Simulation summary

* theta-Al2O3, vacancy on the Al sublattice (VAl), charge +1, spin 1, on the Al site with 4 O at a mean 1.77 Å, about C1 symmetry, nucleus: O with 4 Al at 1.81 to 2.03 Å, 2.65 Å from the atom with the most spin: hybrid DFT (HSE06) (remark: the state is in doubt) ¹⁷O principal hyperfine coupling constant (smallest in magnitude) -0.63 MHz, intermediate-magnitude principal value of the ¹⁷O hyperfine tensor -0.65 MHz, ¹⁷O principal hyperfine coupling constant (largest in magnitude) -8.36 MHz, core correction A1c to the ¹⁷O Fermi-contact hyperfine coupling 1.95 MHz
* monoclinic HfO2 (space group P2_1/c), Ni in an interstitial position (Ni_i), charge +3, spin 1/2, about C1 symmetry, nucleus: O with 1 Ni at 1.83 Å and 3 Hf at 2.18 to 2.22 Å, 1.83 Å from the atom with the most spin, the lower in isotropic coupling's size of 2 such: hybrid DFT (HSE06) ¹⁷O principal hyperfine coupling constant (smallest in magnitude) 4.98 MHz, intermediate-magnitude principal value of the ¹⁷O hyperfine tensor -6.14 MHz, ¹⁷O principal hyperfine coupling constant (largest in magnitude) -11.3 MHz, core correction A1c to the ¹⁷O Fermi-contact hyperfine coupling -3.30 MHz